Computed values

indium phosphide, P-C pair (P_In–C_P), charge -1, C3v symmetry, atom: the defect's P, with 1 C and 3 P as neighbours / r²SCAN / largest principal self-force constant with all other atoms frozen: 17.0 eV/Å² / self-force constant along the middle principal axis with the rest of the lattice frozen: 7.94 eV/Å² / self-force constant along the softest principal axis with the rest of the lattice frozen: 7.93 eV/Å²
gallium phosphide, Si-Mg pair (Si_Ga–Mg_Ga), charge 0, Cs symmetry, atom: the defect's Si, with 4 P as neighbours / r²SCAN / largest principal self-force constant with all other atoms frozen: 15.4 eV/Å² / self-force constant along the middle principal axis with the rest of the lattice frozen: 14.1 eV/Å² / self-force constant along the softest principal axis with the rest of the lattice frozen: 13.5 eV/Å²
4H-silicon carbide (P63mc), B-B pair (B_Si–B_Si), 4H polytype, charge 0, C1 symmetry, atom: the defect's B with the shorter distance to its nearest C, with 4 C as neighbours / r²SCAN / largest principal self-force constant with all other atoms frozen: 24.2 eV/Å² / self-force constant along the middle principal axis with the rest of the lattice frozen: 17.5 eV/Å² / self-force constant along the softest principal axis with the rest of the lattice frozen: 8.00 eV/Å²
molybdenite (molybdenum disulfide) (P63/mmc), C-C pair (C_S–C_S), 2H polytype, at the measured lattice, charge -2, D3h symmetry, atom: the other of the defect's two C, with 1 C and 3 Mo as neighbours / r²SCAN / largest principal self-force constant with all other atoms frozen: 20.3 eV/Å² / self-force constant along the middle principal axis with the rest of the lattice frozen: 20.1 eV/Å² / self-force constant along the softest principal axis with the rest of the lattice frozen: 14.5 eV/Å²